hydrogenated amorphous carbon (a-C:H, 36 at.% H, C96H54 cell), reaction C=C + HBr → C(Br)-CH of one molecule with one C=C bond, at one 1.35 Å bond picked for a low transition state, with the attacked C bonded to 1 H and 2 C, and the double bond's other C to 1 H and 2 C at angles of 118° and 125° to the bond, in the product
functional: r²SCAN+rVV10
remark: the glass is a bond-switching model
distance from the attacked C to the double bond's other C: 1.53 Å
distance from the attacked C to the molecule's Br: 2.02 Å
distance from the molecule's Br to the transferred H: 3.20 Å
distance from the double bond's other C to the transferred H: 1.09 Å